Compound & Space group & Functional & Result \\
\hline
Sr2RuIrIn4 & Amm2 & DFT-r2SCAN & unscreened plasma energy of free electrons 3.93 eV; least unscreened plasma energy over polarisations 2.22 eV; lowest plasmon 11.88 eV; plasmonic quality −ε1/ε2 at 633 nm 0.20; sunlight absorbed by an opaque piece 42 %; daylight through a 10 nm film 33 % \\
Pd6ZnAs2 & C2/m & DFT-r2SCAN & unscreened plasma energy of free electrons 4.68 eV; least unscreened plasma energy over polarisations 4.09 eV; lowest plasmon 16.69 eV; plasmonic quality −ε1/ε2 at 633 nm 0.50; sunlight absorbed by an opaque piece 35 %; daylight through a 10 nm film 30 % \\
LaRuZnGa2 & P4/mmm & DFT-r2SCAN & unscreened plasma energy of free electrons 3.42 eV; least unscreened plasma energy over polarisations 3.24 eV; lowest plasmon 13.00 eV; sunlight absorbed by an opaque piece 56 %; daylight through a 10 nm film 29 %; width of hyperbolic range 0.00 eV \\
Mg$_{7}$Ca$_{6}$ & R-3m & DFT-r2SCAN & unscreened plasma energy of free electrons 4.26 eV; least unscreened plasma energy over polarisations 4.18 eV; lowest plasmon 9.67 eV; plasmonic quality −ε1/ε2 at 633 nm 3.0; sunlight absorbed by an opaque piece 18 %; daylight through a 10 nm film 56 % \\
VMn2B4 & Immm & DFT-r2SCAN & unscreened plasma energy of free electrons 4.00 eV; least unscreened plasma energy over polarisations 3.57 eV; sunlight absorbed by an opaque piece 44 %; daylight through a 10 nm film 21 %; width of hyperbolic range 0.00 eV; mean interband ε2 from 800 to 2500 nm 33 \\
CuRhRuTa & F-43m & DFT-r2SCAN & unscreened plasma energy of free electrons 4.62 eV; lowest plasmon 10.87 eV; sunlight absorbed by an opaque piece 42 %; daylight through a 10 nm film 19 %; mean interband ε2 from 800 to 2500 nm 36 \\
Al$_{3}$Cu$_{2}$NiZrY$_{2}$ & Amm2 & DFT-r2SCAN & unscreened plasma energy of free electrons 3.33 eV; least unscreened plasma energy over polarisations 2.80 eV; lowest plasmon 14.83 eV; sunlight absorbed by an opaque piece 44 %; daylight through a 10 nm film 25 %; width of hyperbolic range 0.00 eV \\
AuBa$_{2}$Ge$_{3}$ & Fmmm & DFT-r2SCAN & unscreened plasma energy of free electrons 1.48 eV; least unscreened plasma energy over polarisations 1.05 eV; lowest plasmon 11.12 eV; sunlight absorbed by an opaque piece 56 %; daylight through a 10 nm film 33 %; width of hyperbolic range 0.00 eV \\
Al$_{4}$La$_{3}$Si$_{6}$ & P-3m1 & DFT-r2SCAN & unscreened plasma energy of free electrons 3.70 eV; least unscreened plasma energy over polarisations 1.05 eV; lowest plasmon 14.39 eV; sunlight absorbed by an opaque piece 49 %; daylight through a 10 nm film 27 %; width of hyperbolic range 0.05 eV \\
SnGaCu$_{2}$La & P4/nmm & DFT-r2SCAN & unscreened plasma energy of free electrons 4.92 eV; least unscreened plasma energy over polarisations 4.29 eV; lowest plasmon 13.26 eV; plasmonic quality −ε1/ε2 at 633 nm 0.11; sunlight absorbed by an opaque piece 42 %; daylight through a 10 nm film 32 % \\
Rh$_{2}$NiSc & P4/mmm & DFT-r2SCAN & unscreened plasma energy of free electrons 5.21 eV; lowest plasmon 10.07 eV; plasmonic quality −ε1/ε2 at 633 nm 0.36; sunlight absorbed by an opaque piece 35 %; daylight through a 10 nm film 25 %; width of hyperbolic range 0.00 eV \\
Y8GeSe4S3 & R-3m & DFT-r2SCAN & unscreened plasma energy of free electrons 3.85 eV; least unscreened plasma energy over polarisations 3.07 eV; lowest plasmon 17.09 eV; plasmonic quality −ε1/ε2 at 633 nm 0.43; sunlight absorbed by an opaque piece 46 %; daylight through a 10 nm film 65 % \\
Pt4AgBi & F-43m & DFT-r2SCAN & unscreened plasma energy of free electrons 4.53 eV; plasmonic quality −ε1/ε2 at 633 nm 0.29; sunlight absorbed by an opaque piece 36 %; daylight through a 10 nm film 19 %; mean interband ε2 from 800 to 2500 nm 43 \\
AlAu$_{3}$Ba$_{4}$ & Pmm2 & DFT-r2SCAN & unscreened plasma energy of free electrons 2.81 eV; least unscreened plasma energy over polarisations 1.62 eV; lowest plasmon 7.45 eV; plasmonic quality −ε1/ε2 at 633 nm 0.58; sunlight absorbed by an opaque piece 45 %; daylight through a 10 nm film 52 % \\
Sr2Rh5Si4 & Fmmm & DFT-r2SCAN & unscreened plasma energy of free electrons 3.96 eV; least unscreened plasma energy over polarisations 2.53 eV; lowest plasmon 16.62 eV; sunlight absorbed by an opaque piece 46 %; daylight through a 10 nm film 36 %; width of hyperbolic range 0.00 eV \\
Pd$_{4}$NaP$_{2}$ & Cmmm & DFT-r2SCAN & unscreened plasma energy of free electrons 4.17 eV; least unscreened plasma energy over polarisations 3.74 eV; lowest plasmon 14.06 eV; plasmonic quality −ε1/ε2 at 633 nm 0.36; sunlight absorbed by an opaque piece 39 %; daylight through a 10 nm film 29 % \\